Simulation summary

When a 2D sheet of B2PN (both in-plane lattice constants changed by -3%) is calculated with WC, the energy relative to the unstrained cell is 53.76 meV/atom and the mean in-plane stress, positive in tension is -8.635 N/m.
We ran SevenNet-l3i5 (machine-learned potential) on tetragonal ZnLiPS4 in I-4, no. 82 (ε_biax = -3% in the (001) plane) and found that its energy relative to the unstrained cell is 3.603 meV/atom and its mean in-plane stress, positive in tension is -0.864 GPa.
When Co2Pd2Mn in R3m (+2.4% biaxial strain in the (0001) plane, other dimensions held) is calculated with PET-OMat-S (machine-learned potential), the energy relative to the unstrained cell is 14.71 meV/atom and the mean in-plane stress, positive in tension is 7.063 GPa.
When trigonal MoWS4 in P-3m1, no. 164 (ε_biax = +1% in the (0001) plane) is calculated with GFN1-xTB (tight binding), the energy relative to the unstrained cell is 2.270 meV/atom and the mean in-plane stress, positive in tension is 2.059 GPa.
When orthorhombic TiNaSSe in Pmm2, no. 25 (ε_biax = +2% in the (001) plane) is calculated with PET-OMat-S (machine-learned potential), the energy relative to the unstrained cell is 2.494 meV/atom and the mean in-plane stress, positive in tension is 0.698 GPa.
When 2H-GaP (ε_biax = +4.5% in the (11-20) plane) is calculated with PBE+D3(BJ), the energy relative to the unstrained cell is 44.61 meV/atom and the mean in-plane stress, positive in tension is 7.317 GPa.
When Cd2ZnTe3 in Imm2 (-3% biaxial strain in the (010) plane, other dimensions held) is calculated with bond-order (force field), the energy relative to the unstrained cell is 18.86 meV/atom and the mean in-plane stress, positive in tension is -3.339 GPa.
When monoclinic CuAg2Co in P2/m, no. 10 (ε_biax = +0.8% in the (010) plane) is calculated with EAM (force field), the energy relative to the unstrained cell is 1.239 meV/atom and the mean in-plane stress, positive in tension is 1.698 GPa.